Calculated properties

Ti-Ag-Zn compound Ti4AgZn (space group No. 123), (110) facet, 6.2 Å thick film | r2SCAN | mean NN distance: 2.697 Å | film thickness t from the outermost nuclear positions: 4.710 Å | closest atom–atom distance: 2.602 Å
zirconium manganese germanide ZrMnGe2 (space group No. 129), (101) facet, 10.4 Å thick film | r2SCAN | mean NN distance: 2.606 Å | film thickness t from the outermost nuclear positions: 10.17 Å | closest atom–atom distance: 2.464 Å
NbAu2 (space group Cmcm), (001) surface, 9.6 Å film | r2SCAN (remark: doubtful: the cells may differ in a second way, such as a distortion that only some of them made, so their differences needn't come from the stated change) | mean NN distance: 2.751 Å | film thickness t from the outermost nuclear positions: 7.406 Å | closest atom–atom distance: 2.601 Å
Bi2Te2Se(010) surface (space group No. 11), 4.3 Å thick film | HSE06 | mean NN distance: 2.775 Å | film thickness t from the outermost nuclear positions: 3.551 Å | closest atom–atom distance: 2.642 Å
TiPd2Sn, (100) film, about 8 Å thick ({110} on the underlying tetragonal axes), with Pt for the outermost Pd | PBEsol | mean NN distance: 2.704 Å | height difference Δz between the highest and lowest atoms: 6.814 Å | distance from a substituted site to the nearest host atom in the film: 2.642 Å
Sb4Se3Te3(010) surface (space group No. 71), 12.1 Å thick film | PBEsol | mean NN distance: 2.838 Å | film thickness t from the outermost nuclear positions: 9.897 Å | closest atom–atom distance: 2.731 Å
Y3PBi2(10-10) surface (space group No. 164), 7.3 Å thick film | PBEsol | mean NN distance: 2.928 Å | film thickness t from the outermost nuclear positions: 6.199 Å | closest atom–atom distance: 2.621 Å
scandium oxide Sc4O5 (space group No. 87), (001) facet, 6.5 Å thick film | r2SCAN | mean NN distance: 2.119 Å | film thickness t from the outermost nuclear positions: 4.745 Å | closest atom–atom distance: 2.100 Å